cubic SnBi3 [Im-3m] by r²SCAN+rVV10 -> shear elastic modulus 24 GPa, Young modulus 62 GPa
rhombohedral Mg15NiO16 [R-3m] by r²SCAN+U -> shear elastic modulus 133 GPa, Young modulus 317 GPa